Simulation summary

At the DFT (r2SCAN) level, RhPdH4 (P4/mmm) shows a net magnetic moment of 0.00 μB per atom. At the r2SCAN+rVV10 level, ZnC2PH6Cl (P2_1/c, no. 14) shows a net magnetic moment of 0.00 μB per atom. At the r2SCAN+rVV10 level, LiBr2 (I4/mmm) shows a net magnetic moment of 0.00 μB per atom. At the HSE06+D3 level, TlHS (Cmc2_1, no. 36) shows a net magnetic moment of 0.00 μB per atom. According to DFT (r2SCAN), zinc-blende beryllium oxide has a net magnetic moment of 0.00 μB per atom. According to DFT (r2SCAN), CsBO3H3Cl (P3, no. 143) has a net magnetic moment of 0.00 μB per atom. At the r2SCAN+rVV10 level, Na2Mo2O7 (P21) shows a net magnetic moment of 0.00 μB per atom. According to r2SCAN+rVV10, AgYS2 (P-42_1m, no. 113) has a net magnetic moment of 0.00 μB per atom. At the r2SCAN+rVV10 level, cesium auride (CsAu) (Pnma, no. 62) shows a net magnetic moment of 0.00 μB per atom. At the DFT (r2SCAN) level, In5Rb2As (P4/nmm, no. 129) shows a net magnetic moment of 0.00 μB per atom. At the r2SCAN+rVV10 level, HgKSb (P-6m2, no. 187) shows a net magnetic moment of 0.00 μB per atom. At the DFT (r2SCAN) level, NiZr5Sb9 (P4/n, no. 85) shows a net magnetic moment of 0.00 μB per atom. According to hybrid DFT (HSE06), SrGeTeO6 (P312, no. 149) has a net magnetic moment of 0.00 μB per atom. At the r2SCAN+rVV10 level, chlorine dioxide (ClO2) (P-1, no. 2) shows a net magnetic moment of 0.00 μB per atom. At the DFT (r2SCAN) level, Zn2K3GeAs3 (P3m1, no. 156) shows a net magnetic moment of 0.00 μB per atom. At the r2SCAN+rVV10 level, PbTl2I4 (Cmmm, no. 65) shows a net magnetic moment of 0.00 μB per atom. According to DFT (LDA), NaMgRhH6 (F-43m) has a net magnetic moment of 0.00 μB per atom. According to DFT (r2SCAN), Cu2Ba (P-3m1, no. 164) has a net magnetic moment of 0.00 μB per atom. According to DFT (r2SCAN), AgKCs (Cmcm, no. 63) has a net magnetic moment of 0.00 μB per atom. At the DFT (r2SCAN) level, MgLiNaGeO4 (Pc, no. 7) shows a net magnetic moment of 0.00 μB per atom. According to r2SCAN+rVV10, CuLiRb2Te2 (P-4m2, no. 115) has a net magnetic moment of 0.00 μB per atom. At the DFT (r2SCAN) level, filled skutterudite Ru4SrSb12 shows a net magnetic moment of 0.00 μB per atom. According to DFT (r2SCAN), MgLiH3 (Pnma, no. 62) has a net magnetic moment of 0.00 μB per atom. According to r2SCAN+rVV10, InTlK2Te4 (I-42m, no. 121) has a net magnetic moment of 0.00 μB per atom.